Simulation summary

Co (space group Fm-3m, No. 225), H_i migration, ferromagnetic phase exposed to H2 at 1 bar, without tunnelling, treated as a dilute solid solution with no compound precipitation by PBEsol + harmonic transition-state theory on rescaled RPBE geometries and vibrations (remark: the same calculation in RPBE missed its lab check on activation energies; beyond the dilute limit, so only a formal value) → log10 P (permeability in atoms/m/s, T = 100 °C) 13.1
TiN (space group Fm-3m, No. 225), S_i migration, at rest S takes a site of N and pushes that atom out, under 1 bar of S2, as if the solution stayed dilute and no compound formed by RPBE + harmonic transition-state theory on rescaled r²SCAN geometries and vibrations (remark: not checked against measurements; the small cell strains the interstitial, raising its energy; the small cell strains the saddle, raising its energy) → log10 P (permeability in atoms/m/s, T = 100 °C) -106.9, log10 P (permeability in atoms/m/s, T = 400 °C) -51.4, log10 P (permeability in atoms/m/s, T = 800 °C) -25.5